Crystal, Symmetry, Case, Method, Remark, Result
La-Ni-Cu compound LaNiCu2, "P-1, No. 2", "(110) face, thickness t = 12.1 Å", GGA-PBEsol, -, E_vac − EF 3.18 eV
lanthanum nickel silicide (LaNi4Si), "Cmmm, No. 65", "neutral Si-site vacancy, 36 atoms per supercell", HSE, -, average DOS within approximately ±0.4 eV of the Fermi level 0.366 states/eV per atom
In3P2As (10-10) surface, "P6_3mc, No. 186", thickness t = 10.9 Å, r²SCAN, -, E_vac − E_CBM 4.07 eV
CsSrSbBr6, "P312, No. 149", "neutral Br-site vacancy, 27-atom supercell, referenced to the pure elements", SOGGA, doubtful: it includes the strain energy of another functional's geometry, defect formation enthalpy ΔHf 2.66 eV
barium iridium oxide (Ba3IrO6), "C2/m, No. 12", "(010) face, thickness t = 6.0 Å", HISS, not the ground state; doubtful: it includes the strain energy of another functional's geometry, E_surf 0.65 J/m^2
Hf5C4N, -, "(100)-oriented film, around 11 Å thick, {310} surface in the parent cubic setting, substitutional B on the outermost C sites", GGA-PBEsol, -, E_vac − EF 4.06 eV
Sc3Zr3MnBiSb, "P-6, No. 174", -, MACE-MPA-0 (machine-learned potential), -, transverse acoustic velocity vT in polycrystalline form 2.385 km s⁻¹; θD from the mean sound velocity 279.4 K
Na4AgCuP2, C2/m, "Mg substituting for Cu, 1 in 4", GGA-PBEsol, -, calculated largest gap near EF 0.573 eV; calculated HOMO-LUMO gap 0.000 eV
Sn4Ge4Se5Te3, "Pm, No. 6", -, r2SCAN+rVV10, -, calculated electronic band gap 0.70 eV
iron gallium selenide (FeGa2Se4), "I-42m, No. 121", -, r²SCAN, doubtful: the gap is so narrow that the bands may be crossed or inverted, calculated electronic band gap 0.13 eV
ZnGeN2, "I-42d, No. 122", -, HSE, -, length of lattice vector a 4.560 angstrom; cell length c 8.735 angstrom; theoretical density 6.070 g/cm3; mean nearest-neighbour distance 1.905 angstrom; shortest interatomic contact 1.858 angstrom
hafnium zirconium tantalum nitride (Hf3Zr4TaN8), "R-3m, No. 166", "Sc-on-Zr substitution (site 1 of 2), on 1 of 8 sublattice sites", r²SCAN, -, length of lattice vector a 6.406 angstrom; cell length c 15.72 angstrom; average bond length at the dopant site (6 nearest neighbors) 2.280 angstrom; change in cell volume per atom -0.395 %